adatom-reconstructed clean Si(111)-2×2, reaction In(CH3)3(g) → In(CH3)2* + CH3* (dissociative adsorption; In(CH3)2 goes to the Si rest atom and CH3 to the Si adatom) at an adatom and the nearest rest atom (bare Si and bare Si), 1.54 nm² supercell
functional: transition-state theory on r2SCAN+rVV10
remark: this method missed its lab check on barriers
log10 of the rate constant of crossing the barrier in s⁻¹ (from the adsorbed state, 400 °C): 12.1
log10 of the rate constant of crossing the barrier in s⁻¹ (from the adsorbed state, 600 °C): 12.2
log10 of the rate constant of crossing the barrier in s⁻¹ (from the adsorbed state, 800 °C): 12.2
log10 of the rate constant of crossing the barrier in s⁻¹ (from the adsorbed state, 1000 °C): 12.3

N incorporated interstitially just under the mixed Co–Si termination of CoSi(100), least strongly bound atom of the N adlayer (10.3 nm⁻², 8 per cell), lowest-energy site at a depth of up to 2.15 Å, other adatoms remaining on the surface
functional: rev-vdW-DF2
remark: this method missed its lab check on pure metals; metastable, as a structure with a displaced host atom lies lower; reference state: metastable, as a structure with another adatom moved lies over 1 eV lower
energy relative to N on the surface: -0.27 eV

amorphous Si$_{2}$N$_{2}$O surface bearing 1.7 NH$_{2}$ groups, 3.4 OH groups and 3.4 NH groups per square nanometer, etch step (*N)(*O)2Si(NH2) + HF(g) → (*O)2SiF(NH2) + *NH (HF breaking the Si-N back bond, with a neighbouring group of the surface as the proton's relay), fourfold-coordinated Si, initially 1.63/1.64 Å from its O neighbors and 1.71/1.72 Å from its N neighbors, 1.72 Å bond dissociates, 1.18 nm² simulation cell
functional: RPBE//r2SCAN+rVV10
remark: r2SCAN+rVV10 missed its lab check on barriers; its edge-sharing tetrahedra may be unusually reactive; one patch of a glass that a learned potential made; one site of one small amorphous model; the saddle covers only part of the step; the surface is metastable, as it has a lower form
activation barrier (from the adsorbed state): 0.69 eV
transition-state energy (relative to the separated reactants): 0.09 eV
reverse barrier (from an intermediate): 0.27 eV

layered hexagonal (held flat) AlN with Mg on 8.33% of the cation sites and Ti on 8.33% of the cation sites, clamped to the wurtzite phase's (0001) plane at +3% biaxial strain, one quasi-random Al40Mg4Ti4N48 cell
functional: PBEsol
remark: not checked against measurements
energy relative to the wurtzite film: 94.8 meV per formula unit

Sc impurity at the coincidence interface of (110)-oriented Mo and (0001)-oriented Ru, one impurity atom per 1.05 nm², near-coincidence match of 15:16 surface cells, in-plane rotation 24.7°, misfit accommodated by straining the ruthenium 3% and 0.9%
functional: r²SCAN
remark: not checked against measurements; an idealized interface, with no sites tried inside the Ru
free-surface segregation energy from a substitutional site in bulk Mo (negative if bound) (solute on the Mo fracture surface): -1.11 eV

tetragonal rutile SnO$_{2}$, In$_{Sn}$–Al$_{Sn}$ center, lowest-energy configuration for each charge state
functional: DD-r2SCAN
remark: the supercell may bias an open shell's anisotropy; not checked against measurements
slope of the formation energy with tensile biaxial strain in the (001) plane (charge -1, Fermi level at the valence band top): 4 meV/%
slope of the formation energy with tensile strain under uniaxial stress along [100] (charge -1, Fermi level at the valence band top): 1 meV/%

alpha-MoO3 in Pnma, interstitial W
functional: DD-RSH-CAM
remark: a lower state may be missing; spin-orbit coupling matters here, and is left out; less sure for a partly filled d or f shell; a charge may not be stable; this method missed its lab check
transition level above valence band (+5/+4): 2.23 eV
transition level below conduction band (+5/+4): 2.43 eV

α-quartz SiO2(0001) with 9.7 F per nm², etch step (*O)SiF3 + F(g) → *O• + SiF4(g) (F• breaking the last Si-O back bond, from the Si side; once the site has reacted with 1 HF), 1.44 nm² cell
functional: HSE06-D3(BJ)//r2SCAN+rVV10 with a CCSD(T) cluster correction
remark: not checked against measurements
adsorption energy before reaction (negative if bound): 0.04 eV
reaction energy (from the separated reactants to the separated products): -0.45 eV
reaction energy (from the separated reactants to the adsorbed products, before desorption): -0.82 eV
desorption energy of the gaseous product: 0.38 eV

ordered Ga$_{0.875}$Al$_{0.125}$As in F$\bar{4}$3m, N$_{i}$ defect, ordered phase of the alloy
functional: HSE06
remark: a lower state may be missing; this method missed its lab check
highest stable charge: 0.00 e
lowest stable charge: -1 e

NH$_{3}$ adsorbate on Ni$_{2}$Al$_{3}$(10$\bar{1}$1), Al-terminated
functional: detailed balance with unit sticking on optB88-vdW//rev-vdW-DF2
remark: the same calculation in rev-vdW-DF2 missed its lab check on binding energies
log10 of the desorption rate constant in s⁻¹ (200 °C): 4.3
log10 of the desorption rate constant in s⁻¹ (300 °C): 6.1
log10 of the desorption rate constant in s⁻¹ (400 °C): 7.4

clean Ti(0001) single-crystal surface, ordered monolayer of the thiol C10H5F17S (R-SH → RS* + ½ H2, R = 1H,1H,2H,2H-perfluorodecyl), 2.25 molecules per square nanometre, with 1 in the computational cell
functional: rev-vdW-DF2
remark: this kind of calculation missed its lab check; r2SCAN+rVV10's magnetism here may be an artefact; such tilts were far too large; without spin, though the layer may be magnetic
tilt of the tails from the surface normal: 59 degrees

amorphous In-Ga-Zn oxide (In:Ga:Zn = 10:1:1), In atom (bonded to 6 O; 2.60 Å from the defect) at an O vacancy holding two H (charge +2; as one H on metal and a hydroxyl; the missing O was bonded to 2 In and 1 Ga; nearest metals Ga at 1.8 Å, In at 2.0 Å, In at 2.3 Å, In at 3.2 Å and In at 3.5 Å)
functional: LAK on r2SCAN geometries
remark: such values missed their lab check, which had only other elements; a learned potential made the glass
quadrupole coupling C_Q of ¹¹⁵In: -113 MHz

W(110) without adsorbates, one impact of a neutral 75 eV Ar atom, at normal incidence, lateral offsets 0.87 Å from W at the top and 0.84 Å from W 2.1 Å down from the top, surface at 0 K, at F$_{max}$ on the projectile
functional: RPBE on r2SCAN geometries
remark: not checked against measurements; one trajectory, not a mean
potential energy (relative to the slab at rest and the projectile far away): 40.86 eV

(0001) surface of LaF$_{3}$, ligand transfer F* + AlCl3 → Cl* + AlFCl2, which hands Cl to a top La atom (originally bonded to 9 F), 1.33 nm² supercell
functional: transition-state theory on HSE06-D3(BJ)//r2SCAN+rVV10
remark: r2SCAN+rVV10 missed its lab check on barriers; a higher saddle may lie on the way; a lower path may exist; the products lie above the transition state
log10 of the rate constant of crossing the barrier in s⁻¹ (from the adsorbed state, 150 °C): 1.6
log10 of the rate constant of crossing the barrier in s⁻¹ (from the adsorbed state, 250 °C): 3.6
log10 of the rate constant of crossing the barrier in s⁻¹ (from the adsorbed state, 350 °C): 4.9

AlN in the flat-layer P6_3/mmc-type hexagonal structure (planarity imposed), with Ca on 8.33% and Hf on 8.33% of cation sites, wz (0001) in-plane lattice, ε$_{∥}$ = -3%, 1 SQS, Al$_{40}$Ca$_{4}$Hf$_{4}$N$_{48}$
functional: r²SCAN
remark: not checked against measurements
energy relative to the wurtzite film: 585.9 meV per formula unit

reaction Si$_{2}$H$_{6}$* → SiH$_{3}$SiH$_{2}$* + H* on Si-terminated tetragonal WSi$_{2}$(112) precovered with 9.6 CO per nm², supercell area of 1.24 nm²
functional: RPBE//rev-vdW-DF2
remark: the layer has a lower arrangement that the search missed; the surface itself rearranges; counts from the reactant's rearranged layer; the search may have missed a lower arrangement of the layer; may include a further rebuilding of the surface; the layer is metastable; the top lies below the separated reactants or products
energy of the transition state relative to the gas-phase reactant: 1.80 eV
energy of the transition state less that on the clean surface, both relative to the gas: 1.19 eV

MoOBr(ads) → MoBr(ads) + O(ads) on Si-terminated Mo$_{5}$Si$_{3}$(110)
functional: r2SCAN+rVV10//rev-vdW-DF2
remark: this method puts whole depositions too far uphill
reaction energy (each species adsorbed separately): -0.21 eV

NiSi in Pnma, C$_{i}$ defect, alternative low site, C in a 4 Si + 2 Ni environment, host Ni displaced, 0.78 Å from the nearest perfect-lattice Ni site
functional: r²SCAN
shortest C-Si distance: 1.92 Å
shortest C-Ni distance: 2.03 Å

Ir(acac)3 adsorbed on Ir(211) precovered with 5.5 CH3 per nm², 1.82 nm² cell, acac: acetylacetonate
functional: optB88-vdW//rev-vdW-DF2
remark: the same calculation in rev-vdW-DF2 missed its lab check on clean surfaces
adsorption energy (negative if bound): -1.34 eV
change in adsorption energy from the clean surface (positive if weaker): 1.98 eV

a free-standing (0001) film of 6 cation layers cut from hexagonal (P-3m1) La2O3, indexed on a 3.9 × 3.9 × 6.1 Å cell, 2×2 cell, bare, doped with 1 Si for La and 1 N for O per 53 Å² cell, dopants in the outermost cation layer
functional: one-shot HSE06 on r2SCAN+rVV10 orbitals and geometries
remark: the same calculation in r2SCAN+rVV10 missed its lab check; includes a lasting rearrangement of the host
segregation energy from the film's middle (negative if favorable): -1.910 eV per Si

rock salt Al0.75Sc0.25N with P on 2.08% of the anion sites, zero pressure, one Al$_{36}$Sc$_{12}$PN$_{47}$ SQS
functional: LDA
remark: the same calculation in HSE06 missed its lab check
theoretical band gap (counting any defect levels): 1.40 eV

amorphous 2:1:1 indium-gallium-zinc oxide, O atom (neighbours Ga at 1.95 Å (which has 5 O), Zn at 2.01 Å (4 O), In at 2.14 Å (6 O), Zn at 2.17 Å (6 O)), quenched, defect-free, sample ID 8, 1 eV broadening applied, energy calibrant: measured ZnO peak
functional: r2SCAN with a full core hole
remark: such values missed their lab check; a learned potential made the glass
onset of the O K-edge absorption (where the cross-section reaches 0.25 Mb): 532.15 eV
centroid of the O K-edge absorption (over 528 to 548 eV): 538.12 eV
peak energy of the O K-edge absorption (1st of 3 peaks): 534.9 eV
peak energy of the O K-edge absorption (2nd of 3 peaks): 538.7 eV
peak energy of the O K-edge absorption (3rd of 3 peaks): 545.3 eV

a shorted capacitor of polar (Pca21) Hf0.5Zr0.5O2 (001) between W(110) electrodes, 8 cation planes thick, ordered alloy, bcc W strained to fit the film, abrupt single-domain model, polarization counted from cubic fluorite, with 1/2 N added for each outermost cation at its top interface
functional: RPBE on r2SCAN+rVV10 geometries
remark: not checked against measurements; such voltages were far off in lab checks, mostly with the wrong sign
built-in voltage (top electron barrier minus bottom, at zero displacement field): 0.04 V

β-phase Si$_{3}$N$_{4}$ (0001) surface functionalized with NH$_{2}$ at 6.0 groups/nm² and NH at 6.0 groups/nm², etch step (*N)2(*NH)Ti(NH2) + HCl(g) → (*N)2(*NH)TiCl + NH3(g) (HCl replacing NH2; Ti in place of the reacting Si atom), cell area 1.50 nm²
functional: RPBE//r2SCAN+rVV10
remark: r2SCAN+rVV10 missed its lab check on barriers; a higher saddle may lie on the way; the saddle covers only a later part of the step
activation barrier (from the start of the path): 0.01 eV
transition-state energy (relative to the separated reactants): -0.75 eV
overall barrier (largest rise from any state to a later one, desorption included): 0.01 eV